Computed values

InGaZnO₄ in a low-density amorphous state at 5.53 g/cm³, O atom (bonded to 2 Ga and 1 Zn; 2.66 Å from the defect) at an O vacancy (charge 0; the missing O was bonded to 2 Ga and 2 Zn; nearest metals Ga at 1.2 Å, Zn at 1.8 Å, Zn at 1.9 Å, Ga at 2.6 Å and Ga at 2.9 Å) / DFT (r2SCAN) (remark: not checked against measurements; a learned potential made the glass; with the core hole its sign may differ) / initial-state O 1s core-level binding energy shift relative to the O average in the defect-free film 0.51 eV / defect-induced initial-state shift in the O 1s binding energy of the same atom 0.26 eV